formula	space group	method	result
ordered Zn0.8Cd0.2S0.8Se0.2	Cm	r2SCAN meta-GGA	mean distance from Cd to its 4 nearest neighbours 2.530 Å; mean distance from Zn to its 4 nearest neighbours 2.369 Å
ordered Zn0.25Cd0.75Se0.5S0.25Te0.25	Pm	r2SCAN meta-GGA	mean distance from Cd to its 4 nearest neighbours 2.671 Å; mean distance from Zn to its 4 nearest neighbours 2.501 Å
Cd3In2SiO8	Cm	DFT (PBE)	mean distance from Cd to its 4 nearest neighbours 2.221 Å
Ba3CdInSb4	Cm	DFT (PBE)	mean distance from Cd to its 4 nearest neighbours 3.001 Å; mean distance from In to its 4 nearest neighbours 2.984 Å
ZnCd5W2N8	P1	r2SCAN meta-GGA	mean distance from Cd to its 4 nearest neighbours 2.264 Å
MgCd2In2SiO8	Cm	DFT (PBE)	mean distance from Cd to its 4 nearest neighbours 2.233 Å; mean distance from Mg to its 4 nearest neighbours 2.009 Å
Cd6SSe2Te3	Cm	DFT (PBE)	mean distance from Cd to its 4 nearest neighbours 2.761 Å
ordered AgCd0.5Hg0.5AsS3	P1	r2SCAN meta-GGA	mean distance from Cd to its 4 nearest neighbours 2.585 Å